Computed values

We ran PBEsol on rescaled r²SCAN geometries on an isolated 1.12 nm thick (101) slab of CuAl2 (I4/mcm) (slab of 18 atomic layers cleaved to leave Al 0.34 Å above the underlying Cu plane on each face, upper face carrying an ordered array of 4.3 O adatoms per nm²) and found that its density of states at the Fermi energy per conductor atom is 0.354 states/(eV atom).

We ran PBEsol on rescaled r²SCAN geometries on an isolated 2.29 nm thick (110) slab of OsSi (Pm-3m) (11-atomic-layer-thick film) and found that its DOS at E_F is 0.301 states/(eV atom).

We ran RPBE on rescaled r²SCAN geometries on an isolated 0.39 nm thick (001) slab of W2N (I41/amd) (slab of 6 atomic layers cleaved to leave W 0.14 Å above the underlying N plane on each face) and found that its DOS at E_F is 0.485 states/(eV atom).

When a free-standing 0.8 nm diameter [110] nanowire of OsAl (Pm-3m) (16 atoms per repeat, as Al8Os8) is calculated with r2SCAN meta-GGA (remark: partly reconstructed from the ideal cut; magnetic here, unlike the bulk, perhaps spuriously; functionals differ widely on its moments; its moments gain little, and may vanish with more k-points), the DOS at E_F is 0.447 states/(eV atom).

When an isolated 1.06 nm thick (100) slab of TiN (Fm-3m) (5-atomic-layer slab, ordered N adsorption on the top side at a coverage of 5.6 × 10¹⁴ atoms/cm²) is calculated with RPBE on rescaled r²SCAN geometries, the density of states at the Fermi energy per conductor atom is 0.409 states/(eV atom).

We ran DFT (PBEsol) on randomly placed W atoms on Al sites in NiAl (Pm-3m) (2.8 per 100 lattice sites, or 6% of the Al sites) and found that its DOS at E_F is 0.43 states/(eV atom).

When a free-standing wire, 0.45 nm across and running along [001], of Pt2Si (I4/mmm) (6-atom Pt4Si2 repeat unit) is calculated with PBEsol on rescaled r²SCAN geometries (remark: partly reconstructed from the ideal cut), the electronic DOS per atom at the Fermi energy (smearing applied, Fermi energy in the bandgap) is 0.299 states/(eV atom).

When Sb randomly substituted for Al in Al (Fm-3m) (defect-to-lattice-site ratio 2.9:100) is calculated with LDA on PBEsol geometries, the DOS at E_F is 0.42 states/(eV atom).

We ran r²SCAN on PBEsol geometries on Ga randomly substituted for Si in TiSi2 (Fddd) (defect-to-lattice-site ratio 11.9:100, corresponding to 18% of the silicon positions) and found that its DOS at E_F is 0.45 states/(eV atom).

When an isolated 1.4 nm thick (11-20) slab of Ni2Al3 (P-3m1) (7-atomic-layer-thick film) is calculated with PBEsol on rescaled r²SCAN geometries, the DOS at E_F is 0.402 states/(eV atom).

We ran LDA on PBEsol geometries on Ru randomly substituted for W in W (Im-3m) (defect-to-lattice-site ratio 6.0:100) and found that its DOS at E_F is 0.66 states/(eV atom).

When an isolated 1.75 nm thick (110) slab of HfN (Fm-3m) (11-atomic-layer-thick film) is calculated with PBEsol on rescaled r²SCAN geometries, the DOS at E_F is 0.358 states/(eV atom).

We ran r²SCAN on PBEsol geometries on Ga randomly substituted for Ta in Ta (Im-3m) (defect-to-lattice-site ratio 12.0:100) and found that its DOS at E_F is 0.94 states/(eV atom).

We ran r²SCAN on PBEsol geometries on randomly placed Al atoms on Ni sites in Ni3Al (Pm-3m) (2.9 per 100 lattice sites, or 4% of the Ni sites, begun with parallel moments) (remark: any ferromagnetism of this host is weak, and may not be real; this functional tends to overestimate metals' moments) and found that its DOS at E_F is 0.59 states/(eV atom).

When a free-standing wire, 0.57 nm across and running along [110], of AuAl2 (Fm-3m) (6-atom Al4Au2 repeat unit) is calculated with r2SCAN meta-GGA (remark: partly reconstructed from the ideal cut; magnetic here, unlike the bulk, perhaps spuriously; another spin state competes), the electronic DOS per atom at the Fermi energy (smearing applied, Fermi energy in the bandgap) is 0.0716 states/(eV atom).

When an isolated 0.61 nm thick (110) slab of Mo3Al (Pm-3n) (slab of 7 atomic layers cleaved to leave Mo 0.87 Å above the underlying Al plane on each face) is calculated with RPBE on rescaled r²SCAN geometries (remark: functionals differ widely on its moments), the DOS at E_F is 1.32 states/(eV atom).

When an isolated 1.03 nm thick (0001) slab of Pd2Al3 (P-3m1) (slab of 10 atomic layers cleaved to leave Al 1.02 Å above the underlying Pd plane on each face) is calculated with RPBE on rescaled r²SCAN geometries, the DOS at E_F is 0.204 states/(eV atom).

We ran r2SCAN meta-GGA on a free-standing 1.95 nm diameter [100] nanowire of Mo (Im-3m) (60 atoms per repeat) and found that its DOS at E_F is 0.781 states/(eV atom).

We ran RPBE on rescaled r²SCAN geometries on a free-standing 1.28 nm thick (100) film of NiSi (Pnma) (20 atomic layers, both faces Si-terminated and cut 0.87 Å above the next Ni layer, with 5.4 H atoms/nm² adsorbed in an ordered layer on the top face) and found that its density of states at the Fermi energy per conductor atom is 0.296 states/(eV atom).

When a free-standing wire, 1.07 nm across and running along [0001], of Ti (P63/mmc) (24 atoms per unit cell) is calculated with PBEsol on rescaled r²SCAN geometries (remark: functionals differ widely on its moments), the DOS at E_F is 1.02 states/(eV atom).